First-principles data

At the Boltzmann transport at a constant relaxation time (r2SCAN's bands fitted to HSE06's, with spin-orbit coupling) level, Ga2ZnGeN4 [I-42m] (temperature: 600, bands: hse06, doping: 19) shows a thermopower at 600 K for 10¹⁹ cm⁻³ hole doping within the constant scattering time approximation of 518 μV/K, a hole conductivity effective mass at 600 K and a carrier concentration of 10¹⁹ cm⁻³ of 1.01 m0, a Fermi surface complexity factor at a hole concentration of 10¹⁹ cm⁻³ and 600 K of 4.6, a power factor S²σ at optimal hole doping at 600 K for a relaxation time of 10 fs of 59.8 μW/(cm K²), a best-axis power factor S²σ at optimal hole doping at 600 K for a relaxation time of 10 fs of 62.0 μW/(cm K²) and a thermoelectric power factor (PF) anisotropy ratio, best/worst axis, with hole doping optimised for the best axis (T = 600 K) of 1.1.

According to r2SCAN, at 300 K with vibrations, β-strontium orthosilicate [P21/c] has a r2SCAN volume at 300 K including vibrational effects of 14.17 A^3/atom.